Computed values

Calculations on the IDB* inversion domain boundary on (11$\bar{2}$0) in hexagonal zinc sulfide in P6$_3$mc (with an in-plane translation away from the ideal structure) with LDA on r2SCAN geometries (remark: not checked against measurements) yield a fault energy per unit area of 211 mJ/m².

With PBEsol on r2SCAN geometries, we obtain for the extrinsic-type stacking fault on the (111) plane of cubic silicon in Fd$\bar{3}$m (remark: not checked against measurements) a fault energy per unit area of 19.4 mJ/m².

Calculations on the (0001) I1 intrinsic stacking fault in hexagonal hafnium in P6$_3$/mmc (in-plane biaxial strain of +2% (positive = tensile)) with LDA on r2SCAN geometries (remark: not checked against measurements) yield a fault energy per unit area of 210 mJ/m².

Calculations on the (111) intrinsic stacking fault in cubic gallium arsenide in F$\bar{4}$3m (at a hole carrier density n$_h$ of 2×10^20 cm^-3) with HSE06 on r2SCAN geometries (remark: not checked against measurements) yield a fault energy per unit area of 43.2 mJ/m².

Calculations on the antiphase boundary on (110) in BN in F-43m (after sliding sideways from the ideal structure, under 3% tensile strain along the plane's normal, counting the work against that constant stress) with PBEsol on r2SCAN geometries (remark: not checked against measurements) yield a fault energy per unit area of 5637 mJ/m².

Calculations on the stacking fault on (0001) in TiSi2 in P6222 (with a shift of 1/6[2-1-10]) with RPBE on r2SCAN geometries (remark: the same calculation in r2SCAN missed its lab check) yield a fault energy per unit area of 508 mJ/m².

Calculations on the I2 stacking fault on (0001) in a random hcp Ti0.833Al0.167 alloy (without segregation) with PBEsol on r2SCAN geometries (remark: the same calculation in r2SCAN missed its lab check) yield a stacking fault energy of 133 mJ/m².

With RPBE on r2SCAN geometries, we obtain for the deformation-type intrinsic stacking fault (I2) on (0001) in a random hcp Ru$_{0.833}$Pt$_{0.167}$ alloy (solute atoms not allowed to segregate) (remark: the same calculation in r2SCAN missed its lab check) a stacking fault energy of 298 mJ/m².

With RPBE on r2SCAN geometries, we obtain for the intrinsic stacking fault on (111) in Al in Fm-3m (in a short supercell) (remark: the same calculation in r2SCAN missed its lab check on alloys) a fault energy per unit area of 118 mJ/m².

With DFT (r2SCAN), we obtain for the intrinsic fault in the (111) stacking of a random fcc Cu$_{0.75}$Au$_{0.25}$ alloy (solute atoms not allowed to segregate) (remark: this method missed its lab check) a stacking fault energy of 44.4 mJ/m².

Calculations on the single Shockley fault with Zhdanov notation (4,2) on (0001) in hexagonal silicon carbide in P6$_3$mc (6H polytype, Zhdanov notation read towards the Si face) with HSE06 on r2SCAN geometries yield a fault energy per unit area of 2.0 mJ/m².

Calculations on the coherent twin interface on the (111) plane in cubic boron arsenide in F$\bar{4}$3m (twinned by rotation, polarity preserved) with r2SCAN with an RPA correction (remark: not checked against measurements) yield a fault energy per unit area of 19.9 mJ/m².

Calculations on the coherent twin interface on the (111) plane in cubic zinc selenide in F$\bar{4}$3m (rotation twin, +2% biaxial in-plane strain (tension positive)) with PBEsol on r2SCAN geometries (remark: not checked against measurements) yield a fault energy per unit area of 12.2 mJ/m².

Calculations on the coherent twin boundary on (111) in Cu in Fm-3m (under 3% tensile strain along the plane's normal, counting the work against that constant stress) with RPBE on r2SCAN geometries (remark: not checked against measurements) yield a fault energy per unit area of 15.5 mJ/m².

With PBEsol on r2SCAN geometries, we obtain for the extrinsic-type stacking fault on the (111) plane of cubic rhodium in Fm$\bar{3}$m (remark: not checked against measurements) a fault energy per unit area of 215 mJ/m².

With RPBE on r2SCAN geometries, we obtain for the intrinsic stacking fault on (111) in a random fcc Al0.917Mg0.083 alloy (without segregation) (remark: the same calculation in r2SCAN missed its lab check) a stacking fault energy of 117 mJ/m².

Calculations on the shifted (110) APB in cubic indium phosphide in F$\bar{4}$3m (with an in-plane translation away from the ideal structure) with PBEsol on r2SCAN geometries (remark: not checked against measurements) yield a fault energy per unit area of 553 mJ/m².

Calculations on the (111) intrinsic stacking fault in cubic carbon in Fd$\bar{3}$m (10×10²⁰ e⁻/cm³ in the conduction band) with LDA on r2SCAN geometries (remark: not checked against measurements) yield a fault energy per unit area of 317 mJ/m².

With LDA on r2SCAN geometries, we obtain for the extrinsic-type stacking fault on the (111) plane of cubic ruthenium in Fm$\bar{3}$m (remark: not checked against measurements) a fault energy per unit area of -418 mJ/m².

With PBEsol on r2SCAN geometries, we obtain for the intrinsic stacking fault on (111) in AlAs in F-43m (with 10×10²⁰ free holes per cm³) (remark: not checked against measurements) a fault energy per unit area of 14.6 mJ/m².

With DFT (r2SCAN), we obtain for the extrinsic-type stacking fault on the (111) plane of cubic aluminum phosphide in F$\bar{4}$3m (remark: not checked against measurements) a fault energy per unit area of 19.2 mJ/m² and an unrelaxed fault energy of 20.1 mJ/m².

Calculations on the twin lamella three spacings thick on (111) in Pt in Fm-3m (both faces together) with PBEsol on r2SCAN geometries (remark: not checked against measurements) yield a fault energy per unit area of 311 mJ/m².

With RPBE on r2SCAN geometries, we obtain for the deformation-type intrinsic stacking fault (I2) on (0001) in a random hcp Ru$_{0.667}$Mo$_{0.333}$ alloy (solute atoms not allowed to segregate) (remark: the same calculation in r2SCAN missed its lab check) a stacking fault energy of 309 mJ/m².

With RPBE on r2SCAN geometries, we obtain for the antiphase boundary on (110) in CoAl in Pm-3m (with a shift of 1/2[1-11], after sliding sideways from the ideal structure, under 2% tensile biaxial strain in the plane) (remark: the same calculation in r2SCAN missed its lab check) a fault energy per unit area of 953 mJ/m².